{"formula": "zinc blende GeSi", "sg": "F-43m", "case": "Sn substituting for Si, ordered approximant, 1×10²⁶ neutral defects/m³", "xc": "r2SCAN + T-matrix and Boltzmann transport", "remark": "this method missed its lab check; the real, disordered material conducts heat much less well", "relative decrease in lattice thermal conductivity κ_L at room temperature [%]": 59, "added lattice thermal resistivity Δ(1/κ_L) at room temperature [m K/kW]": 11}
{"formula": "zinc-blende InP", "sg": "F-43m", "case": "O on P's site, neutral, 1 unpaired electron, 1e20 defects/cm³", "xc": "PBEsol (partly with r2SCAN force constants) + T-matrix and Boltzmann transport", "remark": "the same calculation in r2SCAN missed its lab check; leaves out scattering by the defect's spin or reorientation", "relative decrease in lattice thermal conductivity κ_L at room temperature [%]": 31, "added lattice thermal resistivity Δ(1/κ_L) at room temperature [m K/kW]": 8.8}